Computed values

- Mg-doped AlSb (F-43m, 5.4×10²⁰ cm⁻³, 3.12% of Al sites substituted), without spin-orbit coupling, r2SCAN+rVV10 cell size and shape kept as before doping, periodically spaced neutral dopants: HSE06 on r2SCAN geometries (remark: not checked against measurements) shift of the valence band edge on doping (aligned at the host's cores) 0.082 eV, spectral weight kept by the valence band edge 96 %, share of the valence band edge on Mg 0.4 %, shift of the conduction band edge on doping (aligned at the host's cores) 0.042 eV, spectral weight kept by the conduction band edge 98 %, share of the conduction band edge on Mg 0.3 %
- clean InAs(110) surface, etch step CHF3(g) → CHF2 (on 1 As) + F (on 1 In) (CHF3 breaking its C-F bond), 1.57 nm² surface cell: r2SCAN+rVV10 (remark: its k-points omit Γ, so the gap may be too wide) highest occupied level of the slab (before the step, relative to vacuum) -5.40 eV, lowest unoccupied level of the slab (before the step, relative to vacuum) -3.72 eV
- h-boron nitride, O–O complex (O$_\text{N}$–O$_\text{N}$), at the measured lattice, charge -1, spin 1/2, about C1 symmetry, nucleus: N with 3 B at 1.40 to 1.45 Å, 2.39 Å from the atom with the most spin: PBEsol on HSE06 geometries (remark: the sign means little, as η is near 1) quadrupole coupling eQVzz/h of ¹⁴N -0.64 MHz
- wurtzite ZnO(10$\bar{1}$0) bearing 11.9 F per nm² after fluorination, C atom (in C5H7O2; bonded to 3 H and C; one of 2 alike) of reacted acetylacetone (enol) (split into C5H7O2 (on Zn) and H (on O)), coverage 0.75 × 10¹⁴ cm⁻²: r2SCAN+rVV10 (remark: the surface is metastable, as it has a lower form; other products may be lower) bond length C-H 1.09 Å, bond length C-C 1.49 Å, height above the adsorbate-free surface's top heavy atom 1.1 Å
- Si(OSiH$_3$)$_2$Cl–OSiH$_3$ + H2O (aqueous Si–O cleavage assisted by H$_3$PO$_4$, SiO$_2$ cluster model), 3 additional explicit water molecules, 1 M etchant, associative mechanism: LC-ωPBE-D3(BJ)/SMD//B3LYP-D4 (remark: this method missed its lab check; a structure keeps a stray imaginary mode) Gibbs energy of the second transition state relative to the separated reactants (2 H transfers, 25 °C) 65.3 kJ/mol
- amorphous InGaO_x (In/Ga = 2/1), H atom (neighbours In at 1.89 Å (which has 5 O), In at 2.12 Å (5 O), In at 2.44 Å (5 O); nearest O at 2.75 and 2.76 Å) at an O vacancy holding one H (charge +1; as H on metal; the missing O was bonded to 4 In; nearest metals In at 2.0 Å, In at 2.2 Å, In at 2.3 Å, In at 2.6 Å and In at 3.6 Å): HSE06 on r2SCAN geometries (remark: such values missed their lab check, which had only other elements; a learned potential made the glass) quadrupole coupling C_Q of ²H 0.045 MHz, field-gradient asymmetry η 0.37
- gas-phase dissociative electron attachment e⁻ + MnCp(C2Me2)(CO) → MnCp(CO)⁻ + MeC≡CMe, C2Me2: 2-butyne: r2SCAN-D4//ωB97X-D3(BJ) (remark: not checked against measurements; a ground state's spin is unsure) thermochemical threshold energy at 0 K 0.65 eV
- clean TiN(100), C atom (in C5O5W; bonded to O and W; one of 5 alike) of the adsorbed product of the step W(CO)6 → W(CO)5* + CO*, coverage 0.86 × 10¹⁴ cm⁻²: r2SCAN on r2SCAN+rVV10 geometries (remark: the program warned about the relaxation's electronic state; the product may have lower forms) Bader charge of C (ground state) 0.64 e, Bader charge of C (with the core hole, counting its charge) -0.06 e, adsorbate's gain of Bader electrons with the core hole (which overstates the charge transfer) 0.88, range of the initial-state C 1s shifts over the like atoms (highest less lowest) 0.35 eV
- GeO2 on Ge(001) (model 2), Ge atom (bonded to 5 O at 1.78 to 1.88 Å; 1.9 Å from the defect's centre; 5.0 Å into the amorphous GeO2 from the interface) at an O dangling bond (backed by one Ge) (charge -1; 4.4 Å into the amorphous GeO2 from the interface) in a stack: HSE06 ΔSCF (remark: atoms' shifts narrowly missed their lab check; one small model of the interface; includes this model's interface dipole) core-level Ge 2p binding-energy shift (relative to the mean line inside the Ge without the defect) 1.08 eV
- corundum (aluminum(III) oxide), O–La complex (O$_\text{i}$–La$_\text{Al}$), global-minimum configuration found for each charge state: HSE06 (remark: the supercell may bias an open shell's anisotropy; not checked against measurements) change in formation energy at a hydrostatic volume change of -1.5% (charge +1, Fermi level at the valence band top) 659 meV, change in formation energy at a hydrostatic volume change of +1.5% (charge +1, Fermi level at the valence band top) -642 meV, change in formation energy at -2% biaxial strain in the (001) plane (charge +1, Fermi level at the valence band top) 1792 meV, change in formation energy at +2% biaxial strain in the (001) plane (charge +1, Fermi level at the valence band top) -1465 meV, change in formation energy at -1% strain under uniaxial stress along [100] in the most favourable orientation (charge +1, Fermi level at the valence band top) 249 meV, change in formation energy at +1% strain under uniaxial stress along [100] in the most favourable orientation (charge +1, Fermi level at the valence band top) -301 meV
- amorphous multicomponent oxide with In, Ga and Zn cations in a mole ratio of 2:3:1, O atom (neighbours Ga at 1.92 Å (which has 4 O), Ga at 2.15 Å (5 O), In at 2.17 Å (5 O), In at 2.26 Å (6 O)), pristine, quenched model 7: r2SCAN ΔSCF (remark: not checked against measurements; a learned potential made the glass) core-level O 1s binding-energy shift (relative to its element's mean in the defect-free film) 0.41 eV
- originally bare m-WO$_3$(001) slab with 5.5 S atoms/nm² substituted on O sites, 1.08 nm² surface cell: r2SCAN+rVV10 number of broken back bonds in the cell 0
- ordered Hf$_{0.5}$Zr$_{0.5}$O$_2$ [Pc, No. 7], La–Al complex (La$_\text{Zr}$–Al$_\text{Zr}$), polar orthorhombic phase, Hf and Zr in alternate (001) planes, charge -1, spin 1/2, about C1 symmetry, nucleus: O with 1 Al at 1.87 Å, 1 O at 2.09 Å, 1 Hf at 2.12 Å and 1 La at 2.46 Å, 2.09 Å from the atom with the most spin: HSE06 (remark: this charge is never the stable one) principal ¹⁷O hyperfine value (smallest in size) -1.07 MHz, principal ¹⁷O hyperfine value (middle in size) -1.76 MHz, principal ¹⁷O hyperfine value (largest in size) -219 MHz, core-polarization part of the isotropic ¹⁷O hyperfine coupling 61.9 MHz
- wurtzite cadmium(II) selenide [P6$_3$mc, No. 186], Ar at an interstitial site: HSE06 (remark: a lower state may be missing; this method missed its lab check) only stable charge 0.00 e
- CH$_3$F/m-HfO$_2$($\bar{1}$11) (clean surface), not dissociated, surface concentration 0.76E14 cm-2: r2SCAN+rVV10 deformation energy of the surface 0.08 eV, deformation energy of the adsorbate 0.04 eV, interaction energy of the deformed adsorbate and surface -0.92 eV, nonlocal dispersion term of the adsorption energy -0.17 eV, zero-point energy change on adsorption 0.05 eV, highest harmonic wavenumber of the adsorbate 3168 cm-1
- α-cristobalite SiO$_2$(101) with 4.9 F atoms per nm², etch step (*O)2SiF2 + Cl(g) → (*O)SiClF2 + *O• (Cl• breaking the Si-O back bond, from the Si side; once the site has reacted with 1 HF), 1.63 nm² surface cell: transition-state theory on HSE06-D3(BJ)//r2SCAN+rVV10 (remark: this method missed its lab check on barriers; semilocal DFT tends to lower or remove radicals' barriers; without the halogen atom's spin-orbit coupling) log10 of the rate of crossing the barrier in s⁻¹ (from the gas at 1 Torr, per free site, 25 °C) -20.5, log10 of the rate of crossing the barrier in s⁻¹ (from the gas at 1 Torr, per free site, 250 °C) -9.8, log10 of the rate of crossing the barrier in s⁻¹ (from the gas at 1 Torr, per free site, 600 °C) -4.0